DFT results

BaCu(SeO3)2 (Pmn21) | r2SCAN and HSE06 | elastic tensor component C<sub>44</sub>: 25.7 GPa | elastic tensor component C<sub>55</sub>: 24.9 GPa | elastic tensor component C<sub>66</sub>: 23.5 GPa
BaTeS2 (Imm2) | r2SCAN+rVV10 and r2SCAN | elastic tensor component C<sub>11</sub>: 46.4 GPa | elastic tensor component C<sub>12</sub>: 22.3 GPa | elastic tensor component C<sub>13</sub>: 30.0 GPa | elastic tensor component C<sub>22</sub>: 64.9 GPa | elastic tensor component C<sub>23</sub>: 13.0 GPa | elastic tensor component C<sub>33</sub>: 28.9 GPa